First-principles data

At the r2SCAN on r2SCAN+rVV10 geometries level, a surface O atom (bonded to 2 Hf, and to Hf of the adsorbate; 0.7 Å below the adsorbate-free surface's top heavy atom) beside the adsorbed product of the step (O)2Hf(C5H5)(NMe2)* + H2O → (O)2Hf(C5H5)(OH)* + HNMe2 (earlier: HfCp(NMe2)3 binds at O-H and loses NMe2 as HNMe2, then the grafted group loses NMe2 as HNMe2 to another O-H) on hydroxylated m-HfO2(-111) slab with 2.3 singly coordinated and 2.3 bridge-bonded OH groups per nm² of surface (coverage 0.76 × 10¹⁴ cm⁻²) (remark: the product may have lower forms) shows an initial-state Bader charge of O (no core hole) of -1.30 e and a Bader charge of O with the core hole (hole charge included) of -0.79 e.

According to ωB97M-V//ωB97X-D3(BJ), the gas-phase dissociation Ag(dmae)⁻ (rearranged) → Ag⁻ + dmae (dmae: 2-dimethylaminoethoxo) (remark: not checked against measurements) has a ΔE_diss(0 K) of 2.00 eV.

At the r2SCAN level, an O atom (bonded to 3 Ga; 3.27 Å from the defect) at an O vacancy (charge +2; the missing O was bonded to 2 In and 1 Ga; nearest metals In at 2.2 Å, Ga at 2.3 Å, In at 2.4 Å, In at 3.3 Å and Ga at 3.6 Å) in amorphous InGaZnO4 of low density (5.53 g/cm³) (remark: not checked against measurements; a learned potential made the glass; without the cell's charged background, about 0.2 eV higher per unit of positive charge; with the core hole its sign may differ) shows an initial-state O 1s binding energy relative to the average for oxygen in the defect-free film of 0.62 eV and an initial-state oxygen 1s core-electron binding energy minus that of the same atom without the defect of 0.14 eV.

At the r2SCAN level, interstitial H (charge 0; as a hydroxyl; nearest metals Ga at 2.4 Å, Zn at 2.5 Å, Ga at 2.6 Å, Zn at 2.7 Å and Zn at 2.8 Å) in amorphous gallium-zinc oxide (1:2 Ga:Zn) (remark: not checked against measurements; a learned potential made the glass; this form is never the stable one in HSE06) shows a standard deviation σ of the entire In, Ga and H hyperfine pattern in ESR of 68.7 mT, a standard deviation of the complete electron paramagnetic resonance line shape from hyperfine coupling to all indium, gallium and hydrogen nuclei but the single largest contributor of 1.4 mT and a spin participation ratio (as a fraction of a cell of about 160 atoms) of 0.049.

According to optB88-vdW//rev-vdW-DF2, dissociation of adsorbed NbCl4 into NbCl3* and Cl* on Si-terminated NbSi2(10-12) (remark: the same calculation in rev-vdW-DF2 missed its lab check; the saddle is mainly another motion than the bond's breaking) has an activation energy from the adsorbed reactant of 0.09 eV.

At the scalar-relativistic Hartree-Fock level, an isolated neutral P–Sn atom pair (collision: head-on, energy: CM frame, electronic state: lowest found) (remark: not checked against measurements) shows a turning-point distance for a collision energy of 1 eV of 1.982 angstrom, a turning-point distance for a collision energy of 3 eV of 1.832 angstrom, a turning-point distance for a collision energy of 10 eV of 1.608 angstrom, a turning-point distance for a collision energy of 30 eV of 1.352 angstrom, a turning-point distance for a collision energy of 100 eV of 1.045 angstrom and a turning-point distance for a collision energy of 300 eV of 0.803 angstrom.

At the RPBE level, the Σ51 (117)[1-10] symmetric tilt grain boundary in CsCl-type RuAl (remark: not checked against measurements) shows a grain boundary formation energy of 1.388 J m-2.

At the PBEsol + Boltzmann transport with a constant relaxation time level, N6Ta5 (#193) (r2SCAN-relaxed structure) (remark: the same calculation in r2SCAN missed its lab check on Hall coefficients for a constant mean free path; a component's sign depends on the scattering that is assumed) shows an ordinary low-field Hall coefficient R_H for B ∥ a at 295 K (negative for electrons) of -8.09 ×10⁻¹⁰ m³/C, an ordinary part of the weak-field Hall coefficient at 295 K for H//c (R_H < 0 if electron-like) of -3.77 ×10⁻¹⁰ m³/C and an ordinary Hall coefficient R_0 in the weak-field limit at 295 K, averaged over directions (negative for electron-like carriers) of -6.65 ×10⁻¹⁰ m³/C.